Computed values

Within r2SCAN, ZrO₂ (polar orthorhombic, No. 29) doped with Ta on 12.5% of cation sites and N on 6.25% of anion sites (mechanically free, single Zr₂₈Ta₄O₆₀N₄ SQS, monodomain, long axis as 1, polarization as 3, sign of P taken from the fluorite reference) (remark: not checked against measurements) is found to have a stiffness matrix element C44 of 86 GPa, a stiffness matrix element C55 of 84 GPa and a stiffness matrix element C66 of 120 GPa.

Within HSE06, polar orthorhombic Hf₀.₇₅Zr₀.₂₅O₂ (space group 29) with cation-site La at 6.25% and compensating O vacancies on 1.56% of the O sublattice (mechanically free, single Hf₂₃Zr₇La₂O₆₃ SQS, monodomain, long axis as 1, polarization as 3, sign of P taken from the fluorite reference) (remark: not checked against measurements) is found to have a stiffness matrix element C44 of 90 GPa, a stiffness matrix element C55 of 75 GPa and a stiffness matrix element C66 of 112 GPa.

polar orthorhombic (Pca21) Hf0.5Zr0.5O2 with Gd on 12.5% of the cation sites and compensating vacancies on 3.12% of the O sites ((001) film at 0% biaxial strain, one quasi-random Hf14Zr14Gd4O62 cell, single domain, axis 1 the long one and 3 along the polarization as counted from fluorite) was studied in LDA (remark: not checked against measurements), where its stiffness matrix element C44 equals 73 GPa, its stiffness matrix element C55 equals 70 GPa and its stiffness matrix element C66 equals 100 GPa.

polar orthorhombic ZrO₂ (space group 29) with cation-site Er at 6.25% and compensating O vacancies on 1.56% of the O sublattice (Zr₃₀Er₂O₆₃ SQS (one configuration), (001) film, in-plane strain +2% biaxial, single domain, long axis labelled 1, polarization axis labelled 3 with its sense taken from the fluorite parent) was studied in r²SCAN+rVV10 (remark: not checked against measurements), where its stiffness matrix element C44 equals 77 GPa, its stiffness matrix element C55 equals 60 GPa and its stiffness matrix element C66 equals 90 GPa.

Within LDA, polar orthorhombic (Pca21) HfO2 with Ba on 6.25% of the cation sites and compensating vacancies on 3.12% of the O sites ((001) film at 0% biaxial strain, one quasi-random Hf30Ba2O62 cell, single domain, axis 1 the long one and 3 along the polarization as counted from fluorite) (remark: not checked against measurements) is found to have a stiffness matrix element C44 of 91 GPa, a stiffness matrix element C55 of 87 GPa and a stiffness matrix element C66 of 114 GPa.

Within PBEsol, polar orthorhombic Hf₀.₅Zr₀.₅O₂ (space group 29) with cation-site Dy at 18.8% and compensating O vacancies on 4.69% of the O sublattice (mechanically free, single Hf₁₃Zr₁₃Dy₆O₆₁ SQS, monodomain, long axis as 1, polarization as 3, sign of P taken from the fluorite reference) (remark: not checked against measurements; the polar phase is strongly distorted; a more distorted form of the stress-free polar phase is lower) is found to have a stiffness matrix element C44 of 41 GPa, a stiffness matrix element C55 of 63 GPa and a stiffness matrix element C66 of 73 GPa.

polar orthorhombic (Pca21) ZrO₂ with N on 3.12% of the anion sites and compensating vacancies on 1.56% of the O sites ((111) film, biaxial misfit strain +2%, Zr₃₂O₆₁N₂ computational cell, one domain, axis 1 longest, P defined relative to fluorite and pointing along axis 3) was studied in r2SCAN (remark: not checked against measurements), where its stiffness matrix element C44 equals 73 GPa, its stiffness matrix element C55 equals 59 GPa and its stiffness matrix element C66 equals 92 GPa.

polar orthorhombic (Pca21) Hf0.5Zr0.5O2 with Ca on 3.12% of the cation sites and compensating vacancies on 1.56% of the O sites ((111) film at 0% biaxial strain, one quasi-random Zr16Hf15CaO63 cell, single domain, axis 1 the long one and 3 along the polarization as counted from fluorite) was studied in PBEsol (remark: not checked against measurements), where its stiffness matrix element C44 equals 81 GPa, its stiffness matrix element C55 equals 80 GPa and its stiffness matrix element C66 equals 114 GPa.

Sc/W co-substituted Pca2₁ Hf₀.₅Zr₀.₅O₂ (Sc on 6.25% of cation sites, W on 3.12% of cation sites) (mechanically free, single Zr₁₅Hf₁₄Sc₂WO₆₄ SQS, monodomain, long axis as 1, polarization as 3, sign of P taken from the fluorite reference) was studied in r²SCAN+rVV10 (remark: not checked against measurements), where its stiffness matrix element C44 equals 91 GPa, its stiffness matrix element C55 equals 90 GPa and its stiffness matrix element C66 equals 129 GPa.

polar orthorhombic (Pca21) Hf0.5Zr0.5O2 with Gd on 6.25% of the cation sites and compensating vacancies on 1.56% of the O sites (stress-free, one quasi-random Hf15Zr15Gd2O63 cell, single domain, axis 1 the long one and 3 along the polarization as counted from fluorite) was studied in r²SCAN+rVV10 (remark: not checked against measurements), where its stiffness matrix element C44 equals 87 GPa, its stiffness matrix element C55 equals 82 GPa and its stiffness matrix element C66 equals 117 GPa.

Within PBEsol, HfO₂ (polar orthorhombic, Pca2_1) with Zr on 50% of cation sites, dopants filling adjacent cation planes in turn, the planes perpendicular to the orthorhombic c axis of the polar phase (zero stress, Hf₁₆Zr₁₆O₆₄ supercell, single domain, axis 1 ∥ long axis, axis 3 ∥ P (fluorite reference)) (remark: not checked against measurements) is found to have a stiffness matrix element C44 of 87 GPa, a stiffness matrix element C55 of 89 GPa and a stiffness matrix element C66 of 128 GPa.

Within r²SCAN+rVV10, polar orthorhombic HfO₂ (space group 29) with cation-site Ba at 6.25% and compensating O vacancies on 3.12% of the O sublattice (mechanically free, single Hf₃₀Ba₂O₆₂ SQS, monodomain, long axis as 1, polarization as 3, sign of P taken from the fluorite reference) (remark: not checked against measurements) is found to have a stiffness matrix element C44 of 92 GPa, a stiffness matrix element C55 of 84 GPa and a stiffness matrix element C66 of 112 GPa.

Within LDA, Al/Ta co-substituted Pca2₁ ZrO₂ (Al on 3.12% of cation sites, Ta on 3.12% of cation sites) (mechanically free, single Zr₃₀AlTaO₆₄ SQS, monodomain, long axis as 1, polarization as 3, sign of P taken from the fluorite reference) (remark: not checked against measurements) is found to have a stiffness matrix element C44 of 84 GPa, a stiffness matrix element C55 of 89 GPa and a stiffness matrix element C66 of 124 GPa.

Within LDA, HfO₂ (polar orthorhombic, No. 29) doped with Nb on 6.25% of cation sites and N on 3.12% of anion sites (mechanically free, single Hf₃₀Nb₂O₆₂N₂ SQS, monodomain, long axis as 1, polarization as 3, sign of P taken from the fluorite reference) (remark: not checked against measurements) is found to have a stiffness matrix element C44 of 95 GPa, a stiffness matrix element C55 of 100 GPa and a stiffness matrix element C66 of 142 GPa.

Within LDA, polar orthorhombic ZrO₂ (space group 29) with cation-site La at 6.25% and compensating O vacancies on 1.56% of the O sublattice (Zr₃₀La₂O₆₃ SQS (one configuration), (001) film, in-plane strain 0% biaxial, single domain, long axis labelled 1, polarization axis labelled 3 with its sense taken from the fluorite parent) (remark: not checked against measurements) is found to have a stiffness matrix element C44 of 81 GPa, a stiffness matrix element C55 of 80 GPa and a stiffness matrix element C66 of 111 GPa.

Within r2SCAN, polar orthorhombic ZrO₂ (space group 29) with cation-site Mg at 3.12% and compensating O vacancies on 1.56% of the O sublattice (mechanically free, single Zr₃₁MgO₆₃ SQS, monodomain, long axis as 1, polarization as 3, sign of P taken from the fluorite reference) (remark: not checked against measurements) is found to have a stiffness matrix element C44 of 80 GPa, a stiffness matrix element C55 of 74 GPa and a stiffness matrix element C66 of 110 GPa.